1. ordered Hf0.5Zr1.5C (Amm2): r²SCAN volume 17 Å³ per atom